Computed values

CoAl [Pm-3m], in compression along [110], other stresses relaxed by RPBE → true stress in compression at 0.8% strain 2.19 GPa, true stress in compression at 2% strain 5.47 GPa, true stress in compression at 4% strain 10.9 GPa, true stress in compression at 6% strain 16.1 GPa, true stress in compression at 8% strain 20.6 GPa, true stress in compression at 10% strain 23.8 GPa
hydrolytic Hf–N bond scission by H2O in aqueous solution (oxidised hafnium nitride surface modelled as a HfF3-NH2 cluster), 3 further explicit waters, in pure water, hydrolysis by r2SCAN-D4/SMD//B3LYP-D4 (remark: this method missed its lab check; the change with temperature is unreliable; the metal has fewer neighbors than in many solids, so may react far more easily than its film; the metal may hold too few waters; ωB97M-V's barriers on metals are below measured ones) → log₁₀(k_TST/s⁻¹) per bond (pure H₂O, 80 °C) 6.2, log₁₀(k_TST/s⁻¹) per bond (pure H₂O, 160 °C) 7.4
Mn replacing Si at the coincidence-lattice interface between Si-terminated CoSi2(111) and Ta-terminated TaN(0001) in the WC structure, one solute atom per 0.86 nm², matched at 7:12 surface cells, rotated by 10.9°, TaN strained by -2.2% and -2.2% by PBEsol (remark: the same calculation in r2SCAN missed its lab check; an idealized interface, with no sites tried inside the TaN; the conductor would break within itself first) → effect of solute on work of separation, per solute atom, Rice-Wang (positive = cohesion-enhancing, negative = embrittling), CoSi2-side fracture surface carrying the solute -0.74 eV
Ge4SeS3 [P-1], Na(i) center, an ordered alloy by DD-RSH-CAM (remark: the carriers may be the host's own; a lower state may be missing; a further charge may be stable; this method missed its lab check) → single stable charge state of the dopant 1 e